Formula  Symmetry  Case  Method  Work function [eV]
CrPdAs(001) slab  Pnma  15.1 Å film  v2-sregTM  4.49
VW8  I4/mmm  (100) surface, 14.1 Å film  r2SCAN+rVV10  4.31
NiGe4  P4/nbm  (101) surface, 7.6 Å film  hybrid DFT (HSE06)  4.41
NbVMo2B4(010) slab  Amm2  6.3 Å film  DFT (r2SCAN)  4.28
Ta2RuCoSi2(11-20) slab  R-3m  3.9 Å film  BEEF-vdW  4.24
Mg5Y(101) slab  P4/mmm  6.7 Å film  DFT-PBEsol  3.60
W2Mo3(110) slab  I4/mmm  8.9 Å film  MVS  4.77
Ti2TaNi2Al5(100) slab  P4/mbm  12.9 Å film  DFT (r2SCAN)  4.08
InAuNiSn(010) slab  C2/m  10.3 Å film  vdW-DF-cx  4.39
Hf2Pt2InSb(110) slab  I-42d  6.7 Å film  mBEEF  4.41
TaV5C4  -  (100)-cut slab, about 12 Å thick (on the ordered crystal's own axes)  DFT-PBEsol  4.45
CoCrP2  Pmc21  (010) surface, 11.5 Å film  r2SCAN+rVV10  4.04
Ca2AgGaN(001) slab  P21/m  22.1 Å film  hybrid DFT (HSE06)  2.45
Hf2ZrC2N(11-20) slab  P-3m1  9.8 Å film  hybrid DFT (HSE06)  3.18
NiHfAs2  -  (001)-cut slab, about 13 Å thick (on the ordered crystal's own axes), with Bi for the outermost As  optB86b-vdW  4.28
NiAuAgIn2(11-20) slab  P3m1  4.4 Å film  DFT-PBEsol  4.45